crystal; symmetry; system; method; result
VCoIrSi3; R3m; 1 + 1 superlattice; DFT-r2SCAN; "ρ 7.534 g/cm^3; mean nearest-neighbor separation 2.354 Å; lattice parameter a 3.906 Å; lattice parameter c 19.33 Å; mean separation ⟨d⟩ between cobalt and its 8 closest neighbors 2.360 Å; mean separation ⟨d⟩ between iridium and its 8 closest neighbors 2.443 Å"
W4Cr; R-3m; -; DFT (LDA); DOS within ~0.4 eV of EF 0.614 states/eV per atom